Computed values

Task: estimate the GLLB-SC result for a sheet of PbCdBr4 (-0.5% biaxial strain in its plane).
Answer: CBM effective mass 0.63 m_0